{"formula": "β-silicon nitride", "case": "tantalum interstitial", "xc": "DD-RSH-CAM", "remark": "a lower state may be missing; spin-orbit coupling matters here, and is left out; less sure for a partly filled d or f shell; this method missed its lab check", "acceptor ionization energy (0/-1) [eV]": 6.00, "trap depth Ec − Et (0/-1) [eV]": 0.88}
{"formula": "(2×1)-reconstructed Ge(100) surface with each dimer atom capped by a single H", "case": "etch step (*Ge)2(*GeH)GeF + HF(g) + NH3(g) → (*Ge)(*GeH)GeF2 + *GeH + NH3(g) (HF breaking the Ge-Ge back bond, with NH3 as the proton's relay), 1.28 nm² cell", "xc": "rev-vdW-DF2//r2SCAN+rVV10", "remark": "r2SCAN+rVV10 missed its lab check on barriers; a higher saddle may lie on the way; the saddle covers only a later part of the step", "reaction barrier measured from the adsorbed initial state [eV]": 1.45, "ΔETS vs. isolated reactants [eV]": 0.26}
{"formula": "a Si dangling bond (backed by two Si and one O) near the interface of HfO2/SiO2 on Si(001)", "case": "0.6 Å into the Si from interface 1, the upper (001) face of Si against SiO2, total charge 0, reaction: Si• + NH3 → Si-NH2 + H", "xc": "LC-ωPBE", "remark": "one path at one site in one model; the bonds that change differ from those named; the released atom ends up bonded, not free; may include a change elsewhere in the stack; not checked against measurements", "energy at the top of the minimum-energy path relative to the unreacted neutral dangling bond and isolated NH₃ [eV]": 0.81}
{"formula": "Hg2AsF6", "sg": "C2/m", "case": "r2SCAN structure, axes a < c < b", "xc": "r2SCAN + Boltzmann transport with a constant mean free path", "remark": "this method missed its lab check; without dispersion, so weakly bound layers or chains may lie too far apart; so anisotropic that a polycrystal's value can lie far from the mean; numerically unsure, as it hardly conducts in one direction", "directionally averaged low-field Hall coefficient R0 at T = 295 K [×10⁻¹⁰ m³/C]": 25.6}
{"formula": "CrB-type ZrAl", "sg": "Cmcm", "xc": "r2SCAN + spin-orbit coupling", "remark": "not checked against measurements", "specific Sharvin conductance, (111) plane [×10¹⁵ S/m²]": 0.700, "mean ballistic G/A, averaged over all planes [×10¹⁵ S/m²]": 0.575}
{"formula": "decomposition AlFI₂* → AlI₂* + F* over Al-terminated γ-TiAl(110)", "xc": "rev-vdW-DF2", "remark": "this method puts whole depositions too far uphill", "reaction energy for separately adsorbed reactants and products [eV]": 0.31}
{"formula": "amorphous InGaO_x (In/Ga = 1/1)", "case": "O atom (bonded to 2 In and 2 Ga; 3.37 Å from the defect) at interstitial H (charge -1; as a hydroxyl; nearest metals Ga at 2.5 Å, In at 2.7 Å, Ga at 2.8 Å, In at 3.1 Å and Ga at 3.3 Å)", "xc": "HSE06 on r2SCAN geometries", "remark": "such values missed their lab check; a learned potential made the glass; it may ionize in a larger cell; metals trap two of the electrons, and in HSE06 such forms are almost never as stable as charge +1; includes a lasting rearrangement of the glass; the sign means little, as η is near 1", "¹⁷O QCC (C_Q) [MHz]": 3.26}
{"formula": "2H-WS2", "sg": "P63/mmc", "case": "C on S's site next to C on S's site, 2H polytype, at the measured lattice, charge -2, atom: C with 1 C at 1.74 Å and 3 W at 2.03 Å, part of the defect", "xc": "r2SCAN ΔSCF", "remark": "such values missed their lab check", "C 1s core-level binding energy shift relative to substitutional C on the S site in charge state -2 [eV]": 0.87, "initial-state contribution to the C 1s core-level shift relative to substitutional C on the S site in charge state -2 [eV]": 0.54, "final-state component of the C 1s CLS (vs. C_S with q = -2) [eV]": 0.33}